Simulation summary

Crystal; Space group; Functional; Result
TiRhPtZn; I-4m2; DFT-r2SCAN; "Ti 3d orbital occupancy per atom 2.8; centroid of the occupied Ti 3d PDOS (EF = 0) -2.73 eV; Rh 4d orbital occupancy per atom 8.5; centroid of the occupied Rh 4d PDOS (EF = 0) -2.83 eV; Pt 5d orbital occupancy per atom 9.0; centroid of the occupied Pt 5d PDOS (EF = 0) -4.12 eV"
Ti2RhSn; P4/mmm; DFT-r2SCAN; "Ti 3d orbital occupancy per atom 2.9; centroid of the occupied Ti 3d PDOS (EF = 0) -1.79 eV; Rh 4d orbital occupancy per atom 8.4; centroid of the occupied Rh 4d PDOS (EF = 0) -2.71 eV; Sn 5s orbital occupancy per atom 1.3; centroid of the occupied Sn 5s PDOS (EF = 0) -8.49 eV"
Na2Pa2USe6; C2/m; r2SCAN+rVV10; "Pa 6d orbital occupancy per atom 2.5; Pa 5f orbital occupancy per atom 1.8; DOS-weighted average of E − E_VBM over occupied Pa 5f states -1.17 eV; U 6d orbital occupancy per atom 2.2; U 5f orbital occupancy per atom 3.1; DOS-weighted average of E − E_VBM over occupied U 5f states -0.82 eV"
K5Np3O12; P-62m; r2SCAN+U; "O 2p orbital occupancy per atom 4.6; centroid of the occupied O 2p PDOS (EF = 0) -2.49 eV"
NbMnRuGe; F-43m; DFT-r2SCAN; "Nb 4d orbital occupancy per atom 4.1; centroid of the occupied Nb 4d PDOS (EF = 0) -3.53 eV; Mn 3d orbital occupancy per atom 6.1; centroid of the occupied Mn 3d PDOS (EF = 0) -1.56 eV; Ru 4d orbital occupancy per atom 7.4; centroid of the occupied Ru 4d PDOS (EF = 0) -3.33 eV"
AgZn3GaS5; P1; DFT-r2SCAN; "Ga 4p orbital occupancy per atom 1.7; S 3p orbital occupancy per atom 5.0; DOS-weighted average of E − E_VBM over occupied S 3p states -2.89 eV"
Mg3InGa3; C2/m; DFT-r2SCAN; "In 5s orbital occupancy per atom 1.2; centroid of the occupied In 5s PDOS (EF = 0) -5.99 eV; In 5p orbital occupancy per atom 2.5; centroid of the occupied In 5p PDOS (EF = 0) -3.29 eV; Ga 4s orbital occupancy per atom 1.4; centroid of the occupied Ga 4s PDOS (EF = 0) -5.93 eV"
C3H11N6O3PS2; P-1; r2SCAN+rVV10; "C 2p orbital occupancy per atom 1.6; DOS-weighted average of E − E_VBM over occupied C 2p states -6.89 eV; H 1s orbital occupancy per atom 0.5; DOS-weighted average of E − E_VBM over occupied H 1s states -8.05 eV; P 3p orbital occupancy per atom 1.8; DOS-weighted average of E − E_VBM over occupied P 3p states -6.04 eV"